First-principles data

Calculations on tetragonal Al₂CuRh (P4mm, no. 99) (-2% (001) biaxial strain) with PET-MAD-S 1.6 (machine-learned potential) yield a volume of 13 Å³/atom.